Calculated properties

PBE-D3 run on Be-ZIF (2-Cl, 4-H, 5-H) finished: static dielectric constant = 2.21, mass per unit volume = 1.10 g/cm3, largest included sphere diameter = 9.31 Å
r2SCAN run on orthorhombic Ba₅Cd₄Zn₆O₁₅ in Immm finished: calculated Eg = 1.28 eV